monoclinic Pb2CdP2O8 (space group C2/c) by r2SCAN+rVV10 => electron mass in the lightest direction 0.99 mₑ, electron mass in the heaviest direction 5.38 mₑ, density-of-states mass of the electrons 3.68 mₑ, electrons' distance to the next band at their edge 0.46 eV, electrons' least distance to the next band, among the states near their edge 0.15 eV, distance from the electrons' edge to the other spin's 0.00 eV
orthorhombic AlInS3 (space group Pnnm) by HSE06 hybrid DFT => theoretical band gap 2.9 eV
LiBaHTe (space group P3m1), (11-20) surface by r2SCAN+rVV10 => surface energy 0.7 J/m2
F–Si–O–Si(O)(O)–H surface dimer (strain ε = −1%) by Quantum ESPRESSO (PBE, equivalent core) => O 1s shift 0.15 eV, Si 2p shift of the left atom 2.25 eV
CuI, doped with 10^16 cm⁻³ Zn, grown at 350 °C with anion share 0.7 by VASP (PBEsol with hybrid band edges) => log10 of the holes per cm³ 19.07
orthorhombic AlLiSiO4 (space group I2_12_12_1) by r2SCAN meta-GGA => net magnetic moment 0.0 μB/atom
orthorhombic barium disilicate (BaSi2O5) (space group Pmn2_1) by r2SCAN+rVV10 => density 3.81 g/cm³, cohesive energy 6.48 eV/atom; vs measured: BaSi2O5 (orthorhombic, Pnma): density = 3.7 g/cm³ (298 K)
tetragonal ZnLa2BaO5 (space group I4/mcm), ion: Cu, by: interstitial, directions: 1 by r2SCAN (on a learned potential's structures, which DFT didn't relax again where its forces were small, with any size correction from that potential's own relaxations) => migration barrier for interstitial Cu 1.36 eV
(001)-oriented monoclinic Mo2Nb2O11 surface (space group C2/m) by r2SCAN+rVV10 => semilocal ionisation energy 8.62 eV, semilocal electron affinity 6.49 eV
(110)-oriented orthorhombic VSmB4 surface (space group Pbam) by r2SCAN meta-GGA => surface energy 2.5 J/m2
(0001)-oriented rhombohedral diarsenic tritelluride surface by learned potential, on a structure that it relaxed and DFT didn't => adsorption energy of O by a learned potential, which relaxed the structure 1.95 eV, adsorption energy of OOH by a learned potential, which relaxed the structure 5.10 eV, adsorption energy of O less that of OOH by a learned potential, which relaxed the structure -3.15 eV
H in Al with 2500 ppm Sc at 150 °C by PBE with harmonic transition-state theory and trapping => log10 of the apparent D in m²/s -9.367
KAs4O6I (space group P6/mmm) by G0W0 with the Bethe-Salpeter equation (from r2SCAN) => energy of the lowest direct exciton by G0W0 and the Bethe-Salpeter equation 4.61 eV, theoretical binding energy of the exciton that the optical gap counts 0.50 eV
monoclinic tantalum diarsenide (TaAs2) (space group C2/m) by r2SCAN+rVV10 => density 10.25 g/cm³, energy above competing phases -125 meV/atom, cohesive energy 5.36 eV/atom, states at Fermi level 0.07 per eV per atom; vs measured: density = 10.34 g/cm³ (NbAs2 type, X-ray density, X-ray diffraction)
BPO4 molecular sieve with AFI topology at 7 bar and 420 K, 100% CF4 by VASP (PBE-D3) => barrier through the crystal 0.230 RT, log10 of the Henry constant in mmol/(g bar) -0.343
orthorhombic calcium metastannate (CaSnO3) (space group Pnma) by r2SCAN meta-GGA => formation energy -2.5 eV/atom